Simulation summary

| compound | symmetry | system | theory | remark | result |
|---|---|---|---|---|---|
| BaSrAgSb | F-43m | Ge_Sb, 1 in every 8 substituted | GGA-PBEsol | doubtful | substitution energy 1.14 eV |
| Ga2Al2B3P7 | Cm | - | GGA-PBEsol | - | calculated largest gap near EF 0.365 eV; calculated E_LUMO − E_HOMO 0.365 eV |
| TaSn2(101) | I4/mcm | t_film = 6.5 Å | MS-PBEl | doubtful: the cells may differ in a second way, such as a distortion that only some of them made, so their differences needn't come from the stated change | workfunction 4.16 eV |
| K4InBrCl4 | Cm | - | HSE | - | average distance between Br and its 6 nearest neighbours 3.270 Å; average distance between Cl and its 6 nearest neighbours 3.206 Å |
| Sn2Te5 | C2/m | - | GGA-PBEsol | - | calculated Eg 0.00 eV |
| SrRh6Sn3As | P-6m2 | - | MS0 | - | electronic density of states near the Fermi level (within about 0.4 eV) 0.446 states/eV per atom |
| TiPd4Al3(11-20) | R-3m | t_film = 10.9 Å | r²SCAN+SOC | - | calculated Eg 0.00 eV |
| AgCu9(110) | P4/mmm | t_film = 7.3 Å | GGA-PBEsol | - | electronic density of states near the Fermi level (within about 0.2 eV) 0.341 states/eV per atom |
| Mg2AgGaSe4 | I-42m | - | HSE | - | energy at which optical absorption first reaches 10 per micrometre 3.625 eV; optical reflectivity at a wavelength of 589 nm 17.08 %; index of refraction at 589 nm 2.409; imaginary part of the refractive index at 589 nm 0.000; index of refraction at 193 nm 2.574; imaginary part of the refractive index at 193 nm 1.538 |
| Pt3AgCu8 | Pmmm | Au substituting for Cu (site 4 of 5), 1 in 32 | GGA-PBEsol | - | electronic density of states near the Fermi level (within about 0.4 eV) 0.464 states/eV per atom |
| RhCo3Al4 | P4/mmm | neutral H_i, 32-atom supercell | SOGGA11 | - | maximum site-projected spin moment 0.029 μ_B |
| Ag2Cu2Al | P3m1 | - | r²SCAN | - | electronic density of states near the Fermi level (within about 0.4 eV) 0.260 states/eV per atom |
| K3F2Br | Immm | - | r²SCAN+SOC | doubtful: it includes the strain energy of another functional's geometry | ΔEf -2.62 eV atom⁻¹ |
| CaMnCl6 | C2 | atomically thin sheet, thickness of 2 layers | r²SCAN+rVV10 | - | ⟨dNN⟩ 2.334 Å; vertical distance between the top and bottom atoms 8.370 Å; average interlayer distance d 5.603 Å |
| Mg5Zn | R32 | neutral V_Zn, 48-atom supercell | HSE03 | doubtful | electronic density of states near the Fermi level (within about 0.4 eV) 0.305 states/eV per atom |
| La2Pt2In | P4/mbm | - | r²SCAN | - | ΔEf -1.18 eV atom⁻¹ |
| Li2AgBiCl6 | R3 | neutral Li interstitial, 30-atom cell | LDA | - | total magnetic moment per cell 1 μ_B; maximum site-projected spin moment 0.411 μ_B |
| TiTa2Nb2 | C2/m | (100) surface, 6.7 Å film | HISS | doubtful: it includes the strain energy of another functional's geometry | specific surface energy 3.14 J/m^2 |
| Ti6SnGePt | P-6 | - | HISS | - | V/N 16.9 Å^3/atom |
| Cs4SSe | R-3m | Te substituting for S, 1 in 4 | r²SCAN | - | calculated largest gap near EF 2.172 eV; calculated E_LUMO − E_HOMO 2.172 eV |
| TiRhCoIn | I-4m2 | Ni substituting for Co, 1 in 8 | r²SCAN | doubtful: it includes the strain energy of another functional's geometry | substitution energy 0.09 eV |
| MgLaCuP2 | P3m1 | - | r²SCAN | - | unit cell dimension a 4.144 Å; unit-cell parameter c 6.918 Å; ρ 4.660 g/cm^3; ⟨dNN⟩ 2.578 Å; average distance between P and its 4 nearest neighbours 2.526 Å |
| Sc2TeS | P63/mmc | neutral V_S, 32-atom supercell | r²SCAN+rVV10 | - | electronic density of states near the Fermi level (within about 0.4 eV) 0.500 states/eV per atom |
| Rh2ZnGe | Fm-3m | neutral Ge_Zn, 32-atom cell, μi = μi(pure element) | GGA-PBEsol | - | defect formation enthalpy ΔHf 0.71 eV |